First-principles data

monoclinic hafnium(IV) oxide (No. 14), Sn_Hf–S_O pair, q = -2, 3-fold coordinated O site, host O–Hf bond lengths 2.04–2.14 Å by DFT-r2SCAN (remark: such values missed their lab check) → initial-state O 1s binding-energy shift from the perfect crystal (one atom 3.5 Å from the defect's centre, the higher in value of 2 sorts there) -0.54 eV, initial-state O 1s binding-energy shift from the perfect crystal (one atom 3.6 Å from the defect's centre, the lower in value of 2 sorts there) -0.81 eV, initial-state O 1s binding-energy shift from the perfect crystal (one atom 3.6 Å from the defect's centre, the higher in value of 2 sorts there) -0.52 eV, initial-state O 1s binding-energy shift from the perfect crystal (one atom 3.8 Å from the defect's centre) -0.30 eV, initial-state O 1s binding-energy shift from the perfect crystal (one atom 3.9 Å from the defect's centre) -0.55 eV, initial-state O 1s binding-energy shift from the perfect crystal (one atom 5.3 Å from the defect's centre) -0.53 eV
β-gallium sesquioxide, O_i–Hf_Ga pair, +1 charge state, on the gallium site coordinated by 6 O at 1.94 to 2.07 Å and the oxygen site coordinated by 3 Ga at 1.84 to 1.94 Å by DFT-r2SCAN (remark: such values missed their lab check) → initial-state O 1s binding-energy shift from the perfect crystal (one atom 2.9 Å from the defect's centre, the lower in value of 2 sorts there) 0.29 eV, initial-state O 1s binding-energy shift from the perfect crystal (one atom 2.9 Å from the defect's centre, the higher in value of 2 sorts there) 0.57 eV, initial-state O 1s binding-energy shift from the perfect crystal (one atom 3.1 Å from the defect's centre) 0.42 eV, initial-state O 1s binding-energy shift from the perfect crystal (one atom 3.7 Å from the defect's centre, the lower in value of 2 sorts there) 0.25 eV, initial-state O 1s binding-energy shift from the perfect crystal (one atom 3.7 Å from the defect's centre, the higher in value of 2 sorts there) 0.39 eV, initial-state O 1s binding-energy shift from the perfect crystal (one atom 4.8 Å from the defect's centre) 0.49 eV
monoclinic zirconium(IV) oxide (No. 14), La_Zr–Ga_Zr pair, defect charge of -2 by DFT-r2SCAN (remark: such values missed their lab check) → initial-state O 1s binding-energy shift from the perfect crystal (one atom 4.3 Å from the defect's centre) -0.55 eV
alpha-aluminum(III) oxide (No. 167), O_i–Hf_Al pair, defect charge of -1 by DFT-r2SCAN (remark: such values missed their lab check) → initial-state O 1s binding-energy shift from the perfect crystal (one atom 1.0 Å from the defect's centre) -1.56 eV, initial-state O 1s binding-energy shift from the perfect crystal (one atom 1.8 Å from the defect's centre) -1.77 eV, initial-state O 1s binding-energy shift from the perfect crystal (mean over 2 atoms 2.2 Å from the defect's centre) -0.13 eV, initial-state O 1s binding-energy shift from the perfect crystal (one atom 2.8 Å from the defect's centre, the 4th highest in value of 4 sorts there) -1.53 eV, initial-state O 1s binding-energy shift from the perfect crystal (one atom 2.8 Å from the defect's centre, the 3rd highest in value of 4 sorts there) -1.03 eV, initial-state O 1s binding-energy shift from the perfect crystal (one atom 2.8 Å from the defect's centre, the 2nd highest in value of 4 sorts there) -0.19 eV
hexagonal lanthanum sesquioxide (No. 164), Y_La–F_O pair, +1 charge state, on the 6-fold coordinated O site (O–La = 2.73 Å) by DFT-r2SCAN (remark: such values missed their lab check) → initial-state O 1s binding-energy shift from the perfect crystal (mean over 2 atoms 5.0 Å from the defect's centre) 0.17 eV, initial-state O 1s binding-energy shift from the perfect crystal (one atom 5.5 Å from the defect's centre) 0.15 eV
rutile germanium(IV) oxide, Si_Ge–As_Ge pair, defect charge of +1 by DFT-r2SCAN (remark: such values missed their lab check) → initial-state O 1s binding-energy shift from the perfect crystal (one atom 0.8 Å from the defect's centre) 0.75 eV, initial-state O 1s binding-energy shift from the perfect crystal (mean over 2 atoms 2.0 Å from the defect's centre) 0.22 eV, initial-state O 1s binding-energy shift from the perfect crystal (one atom 2.1 Å from the defect's centre) 0.90 eV, initial-state O 1s binding-energy shift from the perfect crystal (mean over 2 atoms 2.6 Å from the defect's centre) 0.73 eV, initial-state Ge 2p binding-energy shift from the perfect crystal (one atom 2.6 Å from the defect's centre) 0.37 eV, initial-state Ge 2p binding-energy shift from the perfect crystal (one atom 2.7 Å from the defect's centre) 0.43 eV
α-quartz SiO2 (P3221), Mg on Si's site next to interstitial Cu, charge -1 by DFT-r2SCAN (remark: such values missed their lab check) → initial-state O 1s binding-energy shift from the perfect crystal (mean over 2 atoms 1.4 Å from the defect's centre) -2.01 eV, initial-state O 1s binding-energy shift from the perfect crystal (one atom 2.7 Å from the defect's centre) -3.12 eV, initial-state Si 2p binding-energy shift from the perfect crystal (one atom 2.7 Å from the defect's centre) -1.37 eV, initial-state Si 2p binding-energy shift from the perfect crystal (one atom 2.8 Å from the defect's centre) -1.37 eV, initial-state O 1s binding-energy shift from the perfect crystal (one atom 2.9 Å from the defect's centre) -3.13 eV, initial-state O 1s binding-energy shift from the perfect crystal (one atom 3.2 Å from the defect's centre) -0.91 eV
rhombohedral lanthanum aluminium oxide, V_O–V_Al pair, defect charge of -3 by DFT-r2SCAN (remark: such values missed their lab check) → initial-state O 1s binding-energy shift from the perfect crystal (mean over 4 atoms 2.2 Å from the defect's centre) -0.97 eV, initial-state O 1s binding-energy shift from the perfect crystal (one atom 3.0 Å from the defect's centre) -0.95 eV, initial-state O 1s binding-energy shift from the perfect crystal (mean over 2 atoms 3.4 Å from the defect's centre) -0.18 eV, initial-state O 1s binding-energy shift from the perfect crystal (mean over 2 atoms 3.5 Å from the defect's centre) -0.11 eV
HfZrO4 (Pc), N on O's site next to Ti on Hf's site, polar orthorhombic phase, Hf and Zr in alternate (001) planes, charge -1, on the O site with 2 Hf at 2.12 to 2.24 Å and 2 Zr at 2.15 to 2.26 Å by DFT-r2SCAN (remark: such values missed their lab check) → initial-state O 1s binding-energy shift from the perfect crystal (one atom 3.3 Å from the defect's centre, the lower in value of 2 sorts there) -0.19 eV, initial-state O 1s binding-energy shift from the perfect crystal (one atom 3.3 Å from the defect's centre, the higher in value of 2 sorts there) -0.10 eV, initial-state O 1s binding-energy shift from the perfect crystal (one atom 3.4 Å from the defect's centre) -0.16 eV, initial-state O 1s binding-energy shift from the perfect crystal (one atom 3.5 Å from the defect's centre) -0.16 eV, initial-state O 1s binding-energy shift from the perfect crystal (one atom 4.9 Å from the defect's centre) -0.21 eV
zirconium(IV) silicate (No. 141), H_i–La_Zr pair, defect charge of 0 by DFT-r2SCAN (remark: such values missed their lab check) → initial-state O 1s binding-energy shift from the perfect crystal (one atom 3.1 Å from the defect's centre) -0.44 eV, initial-state O 1s binding-energy shift from the perfect crystal (one atom 3.2 Å from the defect's centre) 0.16 eV, initial-state O 1s binding-energy shift from the perfect crystal (one atom 3.3 Å from the defect's centre) -0.32 eV, initial-state O 1s binding-energy shift from the perfect crystal (one atom 3.4 Å from the defect's centre) -0.48 eV, initial-state O 1s binding-energy shift from the perfect crystal (one atom 3.6 Å from the defect's centre) 0.05 eV, initial-state O 1s binding-energy shift from the perfect crystal (one atom 3.8 Å from the defect's centre) -0.32 eV
bixbyite diindium trioxide, Ti_In–N_O pair, q = 0, 6-fold coordinated In site, host In–O bond lengths 2.13–2.23 Å by DFT-r2SCAN (remark: such values missed their lab check) → initial-state O 1s binding-energy shift from the perfect crystal (one atom 3.6 Å from the defect's centre) -0.03 eV, initial-state O 1s binding-energy shift from the perfect crystal (mean over 2 atoms 3.7 Å from the defect's centre) -0.08 eV, initial-state O 1s binding-energy shift from the perfect crystal (one atom 3.8 Å from the defect's centre) -0.11 eV, initial-state O 1s binding-energy shift from the perfect crystal (one atom 4.8 Å from the defect's centre) 0.11 eV
hafnon (hafnium(IV) silicate), P_Si–La_Hf pair, defect charge of -2 by DFT-r2SCAN (remark: such values missed their lab check) → initial-state O 1s binding-energy shift from the perfect crystal (one atom 0.5 Å from the defect's centre) -0.47 eV, initial-state O 1s binding-energy shift from the perfect crystal (one atom 2.2 Å from the defect's centre) 0.11 eV, initial-state O 1s binding-energy shift from the perfect crystal (one atom 2.4 Å from the defect's centre) -0.23 eV, initial-state O 1s binding-energy shift from the perfect crystal (one atom 2.7 Å from the defect's centre, the lower in value of 2 sorts there) -2.27 eV, initial-state O 1s binding-energy shift from the perfect crystal (one atom 2.7 Å from the defect's centre, the higher in value of 2 sorts there) -0.80 eV, initial-state O 1s binding-energy shift from the perfect crystal (one atom 2.9 Å from the defect's centre) -0.60 eV
cubic yttrium sesquioxide, Ge_Y–Ca_Y pair, q = 0, 6-fold coordinated Y site, host Y–O bond lengths 2.25–2.33 Å by DFT-r2SCAN (remark: such values missed their lab check) → initial-state O 1s binding-energy shift from the perfect crystal (one atom 3.3 Å from the defect's centre) -0.43 eV, initial-state O 1s binding-energy shift from the perfect crystal (one atom 3.6 Å from the defect's centre) -0.43 eV, initial-state O 1s binding-energy shift from the perfect crystal (one atom 3.7 Å from the defect's centre) 1.06 eV, initial-state O 1s binding-energy shift from the perfect crystal (one atom 4.0 Å from the defect's centre) -0.34 eV, initial-state O 1s binding-energy shift from the perfect crystal (one atom 4.3 Å from the defect's centre) -0.26 eV